| Formula | Space group | Case | Functional | Remark | Result | measured |
|---|---|---|---|---|---|---|
| Sr | Im-3m | - | PBEsol | - | lattice parameter a 4.674 Å | a = 4.84 Å (BCC, above 557 C) |
| AlN(0001), with NH2 on three in four of the top Al atoms and NH3 on the rest, carrying the product of N-H* + Mo(NtBu)2(NMe2)2 → N-Mo(NtBu)2(NMe2)* + HNMe2 | - | reaction Mo(NtBu)2(NMe2)* + H2 → MoH(NtBu)(NHtBu)(NMe2)*, 1.00 nm² cell, gas at 10 Pa | transition-state theory on r2SCAN+rVV10 | not checked against measurements; the polar slab has an unscreened field; the precursor's own reaction is doubtful; with estimated vibrations | log10 of the prefactor of the reaction from the adsorbed state in s⁻¹ at 250 °C 9.2; log k (base 10, k in s⁻¹) for the surface reaction from the adsorbed state at 250 °C -7.7 | - |